Computed values

Task: estimate the r²SCAN result for MgGe(SO4)3 (space group R3c).
Answer: ρ 2.95 g/cm^3, energy relative to competing phases -4 meV/atom and cohesive energy 4.52 eV per atom